| Compound | Space group | System | Functional | Remark | Result |
|---|---|---|---|---|---|
| tetragonal BaCu2As2 | I4/mmm, no. 139 | r2SCAN structure | HSE06 + Boltzmann transport with a constant mean free path | the same calculation in r2SCAN missed its lab check | ordinary low-field Hall coefficient RH for B ∥ a at 295 K (negative for electrons) 1.30 ×10⁻¹⁰ m³/C; RH (ordinary, B → 0, B ∥ c, T = 295 K, negative if electron-like) 1.21 ×10⁻¹⁰ m³/C; directional mean of the ordinary Hall coefficient for ωcτ ≪ 1 at 295 K (RH < 0 for electrons) 1.27 ×10⁻¹⁰ m³/C |
| tetragonal Hf2Pd2In | P4/mbm, no. 127 | r2SCAN structure | r²SCAN + Boltzmann transport with a constant relaxation time | this method missed its lab check on Hall coefficients for a constant mean free path; so anisotropic that a polycrystal's value can lie far from the mean | ordinary low-field Hall coefficient RH for B ∥ a at 295 K (negative for electrons) 1.97 ×10⁻¹⁰ m³/C; RH (ordinary, B → 0, B ∥ c, T = 295 K, negative if electron-like) 7.92 ×10⁻¹⁰ m³/C; directional mean of the ordinary Hall coefficient for ωcτ ≪ 1 at 295 K (RH < 0 for electrons) 3.95 ×10⁻¹⁰ m³/C |
| B11 TiAu | P4/nmm | r2SCAN structure | r²SCAN + SOC + Boltzmann transport with a constant mean free path | the same calculation in r2SCAN missed its lab check; so anisotropic that a polycrystal's value can lie far from the mean | ordinary low-field Hall coefficient RH for B ∥ a at 295 K (negative for electrons) 1.19 ×10⁻¹⁰ m³/C; RH (ordinary, B → 0, B ∥ c, T = 295 K, negative if electron-like) 1.11 ×10⁻¹⁰ m³/C; directional mean of the ordinary Hall coefficient for ωcτ ≪ 1 at 295 K (RH < 0 for electrons) 1.16 ×10⁻¹⁰ m³/C |
| hexagonal ZrCo6Ge6 | P6/mmm, no. 191 | r2SCAN structure | r²SCAN + SOC + Boltzmann transport with a constant relaxation time | the same calculation in r2SCAN missed its lab check on Hall coefficients for a constant mean free path; so anisotropic that a polycrystal's value can lie far from the mean | ordinary low-field Hall coefficient RH for B ∥ a at 295 K (negative for electrons) 1.73 ×10⁻¹⁰ m³/C; RH (ordinary, B → 0, B ∥ c, T = 295 K, negative if electron-like) 5.83 ×10⁻¹⁰ m³/C; directional mean of the ordinary Hall coefficient for ωcτ ≪ 1 at 295 K (RH < 0 for electrons) 3.10 ×10⁻¹⁰ m³/C |
| tetragonal LaOs2Si2 | I4/mmm, no. 139 | r2SCAN structure | HSE06 + Boltzmann transport with a constant mean free path | the same calculation in r2SCAN missed its lab check; so anisotropic that a polycrystal's value can lie far from the mean | ordinary low-field Hall coefficient RH for B ∥ a at 295 K (negative for electrons) 3.23 ×10⁻¹⁰ m³/C; RH (ordinary, B → 0, B ∥ c, T = 295 K, negative if electron-like) 0.819 ×10⁻¹⁰ m³/C; directional mean of the ordinary Hall coefficient for ωcτ ≪ 1 at 295 K (RH < 0 for electrons) 2.43 ×10⁻¹⁰ m³/C |
| tetragonal Nb3Ga2 | P4/mbm, no. 127 | r2SCAN structure | LAK + Boltzmann transport with a constant relaxation time | the same calculation in r2SCAN missed its lab check on Hall coefficients for a constant mean free path; so anisotropic that a polycrystal's value can lie far from the mean | ordinary low-field Hall coefficient RH for B ∥ a at 295 K (negative for electrons) 4.04 ×10⁻¹⁰ m³/C; RH (ordinary, B → 0, B ∥ c, T = 295 K, negative if electron-like) -1.28 ×10⁻¹⁰ m³/C; directional mean of the ordinary Hall coefficient for ωcτ ≪ 1 at 295 K (RH < 0 for electrons) 2.27 ×10⁻¹⁰ m³/C |
| Y2Au2Sn | P42/mnm | r2SCAN structure | PBEsol + Boltzmann transport with a constant mean free path | the same calculation in r2SCAN missed its lab check; so anisotropic that a polycrystal's value can lie far from the mean | ordinary low-field Hall coefficient RH for B ∥ a at 295 K (negative for electrons) -3.35 ×10⁻¹⁰ m³/C; RH (ordinary, B → 0, B ∥ c, T = 295 K, negative if electron-like) 1.50 ×10⁻¹⁰ m³/C; directional mean of the ordinary Hall coefficient for ωcτ ≪ 1 at 295 K (RH < 0 for electrons) -1.74 ×10⁻¹⁰ m³/C |
| 1T-RhTe2 | P-3m1 | r2SCAN structure | HSE06 + Boltzmann transport with a constant relaxation time | the same calculation in r2SCAN missed its lab check on Hall coefficients for a constant mean free path; without dispersion, so weakly bound layers or chains may lie too far apart | ordinary low-field Hall coefficient RH for B ∥ a at 295 K (negative for electrons) 0.248 ×10⁻¹⁰ m³/C; RH (ordinary, B → 0, B ∥ c, T = 295 K, negative if electron-like) 2.28 ×10⁻¹⁰ m³/C; directional mean of the ordinary Hall coefficient for ωcτ ≪ 1 at 295 K (RH < 0 for electrons) 0.925 ×10⁻¹⁰ m³/C |
| hexagonal ScPtIn | P-62m, no. 189 | r2SCAN structure | r²SCAN + SOC + Boltzmann transport with a constant mean free path | the same calculation in r2SCAN missed its lab check; so anisotropic that a polycrystal's value can lie far from the mean | ordinary low-field Hall coefficient RH for B ∥ a at 295 K (negative for electrons) 1.79 ×10⁻¹⁰ m³/C; RH (ordinary, B → 0, B ∥ c, T = 295 K, negative if electron-like) 11.2 ×10⁻¹⁰ m³/C; directional mean of the ordinary Hall coefficient for ωcτ ≪ 1 at 295 K (RH < 0 for electrons) 4.94 ×10⁻¹⁰ m³/C |
| hexagonal Y5Si3C | P63/mcm, no. 193 | r2SCAN structure | PBEsol + Boltzmann transport with a constant relaxation time | the same calculation in r2SCAN missed its lab check on Hall coefficients for a constant mean free path; so anisotropic that a polycrystal's value can lie far from the mean | ordinary low-field Hall coefficient RH for B ∥ a at 295 K (negative for electrons) 10.1 ×10⁻¹⁰ m³/C; RH (ordinary, B → 0, B ∥ c, T = 295 K, negative if electron-like) -5.53 ×10⁻¹⁰ m³/C; directional mean of the ordinary Hall coefficient for ωcτ ≪ 1 at 295 K (RH < 0 for electrons) 4.87 ×10⁻¹⁰ m³/C |
| BaAg2As2 | I4/mmm | r2SCAN structure | HSE06 + Boltzmann transport with a constant mean free path | the same calculation in r2SCAN missed its lab check; the mean Hall coefficient's sign depends on the scattering that is assumed | ordinary low-field Hall coefficient RH for B ∥ a at 295 K (negative for electrons) -8.10 ×10⁻¹⁰ m³/C; RH (ordinary, B → 0, B ∥ c, T = 295 K, negative if electron-like) -9.90 ×10⁻¹⁰ m³/C; directional mean of the ordinary Hall coefficient for ωcτ ≪ 1 at 295 K (RH < 0 for electrons) -8.70 ×10⁻¹⁰ m³/C |
| body-centered cubic mercury | - | r2SCAN structure | PBEsol + Boltzmann transport with a constant relaxation time | the same calculation in r2SCAN missed its lab check on Hall coefficients for a constant mean free path; the lattice has imaginary phonons at 295 K in one or more functionals | ordinary RH at 295 K (low-field limit, negative if electron-like) -5.50 ×10⁻¹⁰ m³/C |
| Mg2Au | Pnma | r2SCAN structure, axes b < a < c | HSE06 + Boltzmann transport with a constant mean free path | the same calculation in r2SCAN missed its lab check; a component's sign depends on the scattering that is assumed | ordinary low-field Hall coefficient RH for B ∥ a at 295 K (negative for electrons) 0.179 ×10⁻¹⁰ m³/C; ordinary Hall coefficient R0 at 295 K in a weak field parallel to b (negative for electron-like carriers) -0.039 ×10⁻¹⁰ m³/C; RH (ordinary, B → 0, B ∥ c, T = 295 K, negative if electron-like) 1.02 ×10⁻¹⁰ m³/C; directional mean of the ordinary Hall coefficient for ωcτ ≪ 1 at 295 K (RH < 0 for electrons) 0.388 ×10⁻¹⁰ m³/C |
| hexagonal MoAl5 | P6322, no. 182 | r2SCAN structure | PBEsol + Boltzmann transport with a constant mean free path | the same calculation in r2SCAN missed its lab check; a component's sign depends on the scattering that is assumed | ordinary low-field Hall coefficient RH for B ∥ a at 295 K (negative for electrons) -4.94 ×10⁻¹⁰ m³/C; RH (ordinary, B → 0, B ∥ c, T = 295 K, negative if electron-like) 0.246 ×10⁻¹⁰ m³/C; directional mean of the ordinary Hall coefficient for ωcτ ≪ 1 at 295 K (RH < 0 for electrons) -3.21 ×10⁻¹⁰ m³/C |
| orthorhombic SrNiGe2 | Cmcm, no. 63 | r2SCAN structure, axes c < a < b | HSE06 + Boltzmann transport with a constant mean free path | the same calculation in r2SCAN missed its lab check; a component's sign depends on the scattering that is assumed; so anisotropic that a polycrystal's value can lie far from the mean | ordinary low-field Hall coefficient RH for B ∥ a at 295 K (negative for electrons) 3.19 ×10⁻¹⁰ m³/C; ordinary Hall coefficient R0 at 295 K in a weak field parallel to b (negative for electron-like carriers) -0.351 ×10⁻¹⁰ m³/C; RH (ordinary, B → 0, B ∥ c, T = 295 K, negative if electron-like) 0.673 ×10⁻¹⁰ m³/C; directional mean of the ordinary Hall coefficient for ωcτ ≪ 1 at 295 K (RH < 0 for electrons) 1.17 ×10⁻¹⁰ m³/C |
| ullmannite-type PdSbTe | - | r2SCAN structure | r²SCAN + Boltzmann transport with a constant relaxation time | this method missed its lab check on Hall coefficients for a constant mean free path; the mean Hall coefficient's sign depends on the scattering that is assumed | ordinary RH at 295 K (low-field limit, negative if electron-like) -2.28 ×10⁻¹⁰ m³/C |